Q: What does DD-PBE0 on HSE06 geometries give for Si on Ga's site next to a vacancy of Ga in zinc-blende GaAs (F-43m) (charge -1, spin 1/2, about C1 symmetry)?
A: The total net spin on arsenic atoms is 0.84 electrons, the total net spin on gallium atoms is 0.16 electrons and the total net spin on silicon atoms is 0.00 electrons.